Calculated properties

compound, method, remark, hole barrier [eV]
W3Os/a-HfSiO4 gate stack, r2SCAN with HSE06 band edges, a learned potential made the glass; doubtful, 4.48
Co3Nb/a-HfO2 gate stack, r2SCAN with HSE06 band edges, a learned potential made the glass; doubtful, 3.75
MgNb/a-SiO2 gate stack, r2SCAN with HSE06 band edges, a learned potential made the glass; doubtful, 5.74
Zr3Ba/a-Al2O3 gate stack, r2SCAN with HSE06 band edges, a learned potential made the glass; doubtful, 5.06